Computed values

Calculations on K_Ta in a-Ni$_{50}$Ta$_{50}$ (mean over sites) with r²SCAN (remark: a learned potential made the glass) yield a Bader effective charge of K, positive for electron loss of 0.43 e, a QTAIM atomic volume of K of 12.9 Å^3, a magnetic moment of the potassium atom, m(K) of 0 Bohr magnetons and a nearest-neighbor distance of K of 2.59 Å.